First-principles data

crystal	space group	case	functional	remark	result
MnFeGa (110) surface	I4mm, no. 107	7.3 Å thick	HSE06 hybrid DFT	doubtful: it includes the strain energy of another functional's geometry	surface energy 0.47 J/m2
YAgAl	P-6m2, no. 187	neutral missing Y atom (site 1 of 2), calculated in a cell of 36 atoms	r2SCAN+SOC	doubtful: a label or description may not fit the structure that was computed	average DOS within approximately ±0.4 eV of the Fermi level 0.523 states/eV per atom